Calculated properties

According to DD-RSH-CAM, K on Zr's site in HfZrO4 in Cmmm has a distance from the K atom to its nearest neighbour, O (charge +1) of 2.30 Å, a displacement of the K atom from the lattice site (charge +1) of 0.54 Å, a distance from the K atom to its nearest neighbour, O (charge 0) of 2.31 Å, a displacement of the K atom from the lattice site (charge 0) of 0.43 Å, a distance from the K atom to its nearest neighbour, O (charge -2) of 2.34 Å and a displacement of the K atom from the lattice site (charge -2) of 0.21 Å.